Simulation summary

* Y5Ga3 (space group P6_3/mcm): r2SCAN+rVV10 magnetic moment 0.1 μB/atom
* CsCd4As3 (space group P4/mmm): r2SCAN+rVV10 magnetic moment 0.0 μB/atom
* HgCd4Ga2Se8 (space group P2): r2SCAN+rVV10 magnetic moment 0.0 μB/atom
* Gd3BiO3 (space group C2/m): DFT-r2SCAN magnetic moment 0.0 μB/atom
* Ta8Ir (space group I4/mmm): DFT-r2SCAN magnetic moment 0.0 μB/atom
* BaHo2O4 (space group Pnma): DFT-r2SCAN (remark: 4f moments left out) magnetic moment 0.0 μB/atom
* In28Ga3AsO48 (space group P-1): DFT-r2SCAN magnetic moment 0.0 μB/atom
* Dy2ThGa4 (space group Immm): DFT-r2SCAN (remark: 4f moments left out; the magnetic order is undecided) magnetic moment 0.0 μB/atom
* BaPt2Sn2 (space group C2/m): DFT-r2SCAN magnetic moment 0.0 μB/atom
* beta-InSe (space group P63/mmc): HSE06+D3 magnetic moment 0.0 μB/atom
* Zr3N2 (space group R-3m): DFT-r2SCAN magnetic moment 0.0 μB/atom
* ErV3O9 (space group C2/c): DFT-r2SCAN (remark: 4f moments left out) magnetic moment 0.0 μB/atom
* RbInMo2O8 (space group P-3m1): DFT-r2SCAN magnetic moment 0.0 μB/atom
* Na2ZnSiO4 (space group Pc): DFT-r2SCAN magnetic moment 0.0 μB/atom
* VIr2 (space group I4_1/amd): DFT-r2SCAN magnetic moment 0.1 μB/atom
* Li3YPt2 (space group C2/m): DFT-r2SCAN magnetic moment 0.0 μB/atom
* Mo9Ni7P6 (space group P-1): DFT-r2SCAN magnetic moment 0.0 μB/atom
* monoclinic Cu2SiS3: DFT-HSE06 magnetic moment 0.0 μB/atom
* Sn11ReO24 (space group Pmmm): DFT-r2SCAN magnetic moment 0.0 μB/atom
* Cd3(BO3)2 (space group P-1): DFT-r2SCAN magnetic moment 0.0 μB/atom
* Fe11Si5 (space group Pm-3m): DFT-r2SCAN (remark: the magnetic order is undecided) magnetic moment 1.0 μB/atom
* Ti2Zn2Al (space group I4/mmm): DFT-r2SCAN magnetic moment 0.0 μB/atom
* MnNb8Mo3O32 (space group P1): DFT-r2SCAN (remark: the magnetic order is undecided) magnetic moment 0.0 μB/atom
* Mg8Hg3RuS12 (space group P1): HSEsol magnetic moment 0.0 μB/atom